DFT results

| formula | case | theory | remark | result |
|---|---|---|---|---|
| SiO₂(101) (α-cristobalite, OSiMe3: 2.4 nm⁻², OH: 2.4 nm⁻²) | F atom (in C5H2F6O2; bonded to C; one of 6 alike) of reacted hexafluoroacetylacetone (enol) (turned into C6H5F6O2 (with CH3 from the slab, on Si)), coverage 0.61 per nm² | HSE06 ΔSCF on r²SCAN+rVV10 geometries | its lab check passed, but had no case like this; one of several forms of this termination; other products may be lower | F 1s XPS peak position on a binding-energy scale zeroed at the adsorbate-free surface's vacuum level and calibrated with one measured line 693.04 eV |
| single vacancy at the (311) surface of face-centered cubic aluminum | in a larger cell of 132 sites, ideal cut | RPBE | the same calculation in r2SCAN missed its lab check on pure metals' adatoms | migration energy along [01̄1] 0.46 eV; barrier height for migration crosswise to [01̄1] 0.70 eV |
| gaseous GeF4(NCMe) | name: (acetonitrile)tetrafluorogermanium | binary-encounter-Bethe (BEB) theory on Hartree-Fock orbitals with an ωB97M-V threshold | not checked against measurements | electron-impact ionisation rate coefficient for Maxwellian electrons at kT = 2 eV 3.3e-17 m³/s; electron-impact ionisation rate coefficient for Maxwellian electrons at kT = 3 eV 5.2e-16 m³/s; electron-impact ionisation rate coefficient for Maxwellian electrons at kT = 5 eV 6e-15 m³/s; electron-impact ionisation rate coefficient for Maxwellian electrons at kT = 10 eV 4.8e-14 m³/s |
| a single Cu adatom on Mo(110), with half a layer of O in threefold hollows (2×1) | - | transition-state theory on r²SCAN+rVV10 | this method missed its lab check on barriers | hopping rate per path in the second easiest direction at 25 °C 4.8e-10 s⁻¹; hopping rate per path in the second easiest direction at 100 °C 9.7e-06 s⁻¹; hopping rate per path in the second easiest direction at 250 °C 0.79 s⁻¹; hopping rate per path in the second easiest direction at 400 °C 410 s⁻¹ |